| Compound | Symmetry | System | Functional | Remark | Result | experimental value |
|---|---|---|---|---|---|---|
| Hf2SnSiO8 | I-4m2, no. 119 | neutral Si vacancy, 48-atom simulation cell | GGA-PBE | - | average outward displacement of the defect's nearest neighbors 0.375 Å; largest host-atom relaxation distance 0.468 Å | - |
| TaTiO4 | Cmmm | - | SevenNet-l3i5 (machine-learned potential) | - | volume 11.5 Å³/atom | - |
| Sr7Mg | P-6m2, no. 187 | - | r²SCAN | - | enthalpy of mixing ΔH_mix with respect to pure P63/mmc strontium and P63/mmc magnesium 50.91 meV atom⁻¹ | - |
| Ti2IrNiSi2 | Pmn21 | (100) surface, 3.7 Å film | r²SCAN | - | average distance from each atom to its closest neighbor 2.401 Å; vertical distance between the film's topmost and bottommost nuclei 2.650 Å; minimum distance between any two atoms 2.300 Å | - |
| zinc-blende CdTe | F-43m, no. 216 | (110) facet, 7.0 Å thin film | vdW-DF-C09 | - | surface energy 0.43 J/m² | - |
| Ge2SiP3 | Cm | sheet, 2 layers | HSE06@PBE | - | ionization potential (IP) 5.25 eV | - |
| orthorhombic FeS2 | - | neutral Fe-on-S antisite defect, 24-atom supercell at +2% (001) epitaxial strain | LAK | - | net magnetic moment of the simulation cell (spin only) 4 Bohr magnetons; max. atomic spin moment ms 3.022 Bohr magnetons | - |
| DyLaCdZn | F-43m, no. 216 | - | DFT-LDA | - | electronic density of states near the Fermi level (within about 0.2 eV) 3.828 states/eV per atom; mean magnitude of the group velocity on the Fermi surface 0.799 10⁵ m/s; spin polarization near the Fermi level -71.74 %; max. atomic spin moment ms 4.550 Bohr magnetons | - |
| Pd11AuAl18 | P31m, no. 157 | - | r²SCAN | - | electronic density of states near the Fermi level (within about 0.4 eV) 0.216 states/eV per atom | - |
| ScGaN2 | R-3m, no. 166 | neutral Ga vacancy, 28-atom simulation cell | GGA-PBE | doubtful | net magnetic moment of the simulation cell (spin only) 0.446 Bohr magnetons; max. atomic spin moment ms 0.053 Bohr magnetons | - |
| Ru2Rh | C2/c, no. 15 | - | DFT-LDA | - | unit-cell edge length a 8.014 Å; b-axis lattice constant 4.630 Å; lattice parameter c 5.012 Å; calculated density 12.90 g/cm³; average distance from each atom to its closest neighbor 2.614 Å; cell angle beta (conventional cell) 122.4 degrees | - |
| tetragonal Fe2B | - | (101) facet, 6.4 Å thin film | GGA-PBEsol | - | vacuum work function 4.41 eV | Fe2B (I4/mcm): work function 3.3 eV |
| SnSi3Ge4 | P3m1, no. 156 | neutral Si vacancy (next to 4 Si), 32-atom cell, μi = μi(pure element) | LAK | doubtful: it includes the strain energy of another functional's geometry | formation energy 2.90 eV | - |
| Rh3Si2 | - | (0001)-oriented slab, about 10 Å thick, with platinum in place of the outermost rhodium | GGA-PBEsol | - | vacuum work function 4.89 eV | - |
| zinc-blende GaP | F-43m | - | GGA-PBE | - | highest zone-center phonon frequency of the computed cell 348.5 cm⁻¹ | - |
| theta-Al2O3 | - | (100) facet, 17.4 Å thin film | rigid-ion Morse (force field) | - | surface energy 1.73 J/m² | Al2O3 (phase not stated): mean surface energy 0.9 J/m² |